{"formula": "Ta2WMoC4", "sg": "P3m1, No. 156", "xc": "vdW-DF3-opt2", "electronic density of states near the Fermi level (within about 0.4 eV) [states/eV per atom]": 0.493}
{"formula": "AuCuIn", "case": "(001) surface slab, approximately 14 Å thick, indexed in the ordered unit cell, with Al on the outermost In sites", "xc": "HISS", "remark": "doubtful", "work function φ [eV]": 4.54}
{"formula": "Ga5PAs2Sb2 (010)", "sg": "Cm, No. 8", "case": "film thickness 4.1 Å", "xc": "DFT-HSE06", "surface formation energy [J/m2]": 0.47}
{"formula": "Pt2PdTe6", "sg": "P-31m", "case": "(11-20) surface, 10.5 Å film", "xc": "SevenNet-0 (machine-learned potential)", "remark": "doubtful: the cell, or its vacuum, may be too small for this result", "surface formation energy [J/m2]": 0.18}
{"formula": "CoAu2CuSn4", "sg": "P3m1, No. 156", "case": "V(Au)^0 (next to 1 Au, 1 Cu and 6 Sn), supercell size: 32 atoms", "xc": "r²SCAN+SOC", "electronic density of states near the Fermi level (within about 0.4 eV) [states/eV per atom]": 0.490}
{"formula": "TeSe2", "sg": "C2, No. 5", "case": "2D sheet, thickness of 5 layers", "xc": "r²SCAN+D3(BJ)", "computed E_gap [eV]": 1.11}
{"formula": "ScNiC2", "sg": "P4/nmm", "xc": "MACE-MPA-0 (machine-learned potential)", "V/N [Å3/atom]": 10.4}
{"formula": "AlIn7P2Sb6", "sg": "Pm", "xc": "PET-OMat-S (machine-learned potential)", "longitudinal wave velocity of the polycrystalline aggregate [km s⁻¹]": 3.628, "transverse elastic wave velocity in the polycrystal [km s⁻¹]": 1.956, "elastic Debye temperature θD [K]": 202.5}
{"formula": "Nb6Mo5Ru (001)", "sg": "Immm, No. 71", "case": "film thickness 20.3 Å", "xc": "DFT-HSE06", "electronic density of states near the Fermi level (within about 0.2 eV) [states/eV per atom]": 0.562}
{"formula": "Ca2Pd6Si", "sg": "R-3m, No. 166", "case": "Sn(Si), 1/4 substitution", "xc": "DFT-HSE06", "substitutional energy [eV]": 1.53}
{"formula": "La2W2O9", "sg": "P-1, No. 2", "case": "Eu(La) (site 1 of 2), 1/4 substitution", "xc": "SCAN+rVV10", "net spin magnetization integrated over the cell [Bohr magnetons]": 6, "highest spin moment of any atom [Bohr magnetons]": 6.043}
{"formula": "Ga6Al4As3NP6", "sg": "C2, No. 5", "xc": "PET-OMAD-S (machine-learned potential)", "V/N [Å3/atom]": 19.7}
{"formula": "LaPtPdAl2", "sg": "P4/nmm, No. 129", "xc": "r²SCAN+SOC", "electronic density of states near the Fermi level (within about 0.4 eV) [states/eV per atom]": 0.630}
{"formula": "Ca3Ag3As2Sb (10-10)", "sg": "P-62m, No. 189", "case": "film thickness 6.2 Å", "xc": "DFT (LDA)", "remark": "doubtful: it includes the strain energy of another functional's geometry", "surface formation energy [J/m2]": 1.11}
{"formula": "LaSc2Al3", "sg": "P4/mmm", "case": "(110) surface, 7.3 Å film", "xc": "HSE12s+SOC", "work function φ [eV]": 3.62}
{"formula": "BaCuP2O7", "sg": "P-1, No. 2", "case": "Lu(Ba), 1/4 substitution", "xc": "DFT-r2SCAN", "remark": "doubtful", "net spin magnetization integrated over the cell [Bohr magnetons]": 3}
{"formula": "MgCd3Zn2O6", "sg": "R3, No. 146", "case": "V(O)^0 (site 4 of 4), pure-element reservoirs, 24-atom supercell", "xc": "DFT-PBEsol", "formation energy [eV]": 2.52}
{"formula": "BaSr2RhO5 (100)", "sg": "Immm, No. 71", "case": "film thickness 3.8 Å", "xc": "DFT-r2SCAN", "highest spin moment of any atom [Bohr magnetons]": 0.577}
{"formula": "Ba4RhO6", "sg": "I4/mmm, No. 139", "case": "Sr(Ba) (6-fold site), 1/12 substitution", "xc": "DFT-r2SCAN", "substitutional energy [eV]": -0.14}
{"formula": "CaZnAl", "sg": "C2/m, No. 12", "xc": "DFT-HSE06", "electronic density of states near the Fermi level (within about 0.4 eV) [states/eV per atom]": 0.386}
{"formula": "Hf5Ru4Co", "sg": "P4/mmm, No. 123", "xc": "DFT-PBEsol", "electronic density of states near the Fermi level (within about 0.2 eV) [states/eV per atom]": 0.412, "isotropic shear modulus μ (Hill approximation) [GPa]": 93.71, "VRH-averaged elastic modulus E [GPa]": 244.2, "elastic modulus C11 [GPa]": 371.9, "elastic modulus C12 [GPa]": 124.9, "elastic modulus C13 [GPa]": 123.2}
{"formula": "Ti2MnFe", "sg": "Fm-3m", "case": "(110) surface, 4.1 Å film", "xc": "rev-vdW-DF2+SOC", "remark": "doubtful", "electronic density of states near the Fermi level (within about 0.2 eV) [states/eV per atom]": 1.350, "highest spin moment of any atom [Bohr magnetons]": 2.408, "maximum absolute local orbital moment [Bohr magnetons]": 0.038}
{"formula": "Ag2Zn2Sn (100)", "sg": "P4/mbm, No. 127", "case": "film thickness 11.7 Å", "xc": "vdW-DF3-opt1", "remark": "doubtful", "electronic density of states near the Fermi level (within about 0.2 eV) [states/eV per atom]": 0.246}
{"formula": "Nb2WMoSe8", "sg": "P-6m2, No. 187", "case": "Ta(Nb), 1/6 substitution", "xc": "mBEEF", "electronic density of states near the Fermi level (within about 0.4 eV) [states/eV per atom]": 0.393}